First-principles data

Crystal, Case, Method, Remark, "log10(k_1/s⁻¹), forward step, T = 200 °C", "log10(k_1/s⁻¹), forward step, T = 300 °C", "log10(k_1/s⁻¹), forward step, T = 400 °C"
the reaction SiH3Cl* → SiH2Cl* + H* on Si-terminated C54-TiSi2(111) precovered with 10.3 CH3 per nm², 1.36 nm² cell, harmonic transition-state theory on r2SCAN+rVV10//rev-vdW-DF2, "the same calculation in rev-vdW-DF2 missed its lab check on clean surfaces' barriers; the surface itself rearranges; the layer rearranges into a lower form than its reference; the layer has a lower arrangement that the search missed; counts from the reactant's rearranged layer; the top may be too high, as its layer is in a higher form than the reactant's; may include a further rebuilding of the surface; the barrier may be too low, as DFT didn't follow the whole path", -10.1, -6.6, -4.1
"Si2H6* dissociation to 2 SiH3* on the Si termination of NbSi2(10-12), precovered with 13.7 Si per nm²", slab area 1.53 × 10⁻¹⁴ cm² per cell, harmonic transition-state theory on RPBE//rev-vdW-DF2, "the layer has a lower arrangement that the search missed; the reactant is unbound in this method, so this means little", -0.3, 1.8, 3.2